compound  symmetry  theory  density of states within about 0.2 eV of the Fermi level [states/eV per atom]
GaAl3N3As  Pm  MS-PBEl  0.062